According to PBE, cubic Cs₂KScH₆ (Fm-3m) has a density of 2.861 g/cm³, a mean distance to the nearest neighbour of 2.343 Å, a lattice constant a of 9.384 Å and a mean distance from Cs to its 12 nearest neighbours of 3.334 Å. According to WC, tetragonal Ba₂Te₃(110) surface (I4₁md) (film thickness 4.7 Å) (remark: doubtful) has a surface energy of 0.41 J/m². According to LDA, C11b molybdenum disilicide(001) surface (film thickness 15.6 Å) has a density of states within about 0.2 eV of the Fermi level of 0.260 states/eV per atom. At the PW91 level, orthorhombic ZrGeTe₄(110) surface (Cmc2₁) (film thickness 11.6 Å) (remark: doubtful: it includes the strain energy of another functional's geometry) shows a surface energy of 0.55 J/m². According to PBE, a neutral missing Se atom (v_Se) (next to 3 W) in hexagonal WTiSe₄ (P-6m2) (supercell of 24 atoms) has a density of states within about 0.4 eV of the Fermi level of 0.368 states/eV per atom. At the PBE level, a neutral missing Sc atom (v_Sc) (site 1 of 3) in trigonal Sc₂AlN₃ (P-3m1) (supercell of 48 atoms) (remark: doubtful: the moment doesn't fit the electron count, so bands are partly filled on this k-mesh) shows a calculated widest gap near the Fermi level of 0.599 eV and a calculated gap between filled and empty levels of 0.000 eV. At the PBEsol level, rhombohedral In₂GaAlO₆ (R3) shows an energy of mixing from Ga3AlO6 and In3AlO6 in the R3 structure of 7.726 meV/atom. At the PBE level, HfTiC2 (R-3m) shows a density of states within about 0.2 eV of the Fermi level of 0.149 states/eV per atom. At the PBEsol level, epsilon-FeSi-type nickel monosilicide(001) surface (film thickness 4.5 Å) shows a surface energy of 1.19 J/m². At the r²SCAN level, trigonal SnGe₃(11-20) surface (P3m1) (H-passivated thin film, t = 10.4 Å) shows an ionization energy of 4.59 eV. According to PBEsol, orthorhombic TiPtSi(010) surface (Pnma) (film thickness 3.8 Å) has a surface energy of 2.35 J/m². According to PBE, a neutral Sb vacancy in zinc-blende InSb (F-43m) (32-atom cell, In-rich) has a formation energy of 2.16 eV.